PBEsol on r2SCAN+rVV10 geometries predicts that an unsupported (101) nanosheet comprising 2 cationic layers of t-Hf₀.₅Zr₀.₅O₂ (P42/nmc) (indices based on a 3.6 × 3.6 × 5.2 Å unit cell, layered Hf/Zr ordering, 4 adsorbed H₂O per face, 45 Å² surface cell) (remark: not checked against measurements; it may have no barrier to the lower form; only metastable) has a total energy referenced to the bulk monoclinic (P21/c) crystal and isolated H₂O molecules at T = 0 K of -151.1 meV per cation.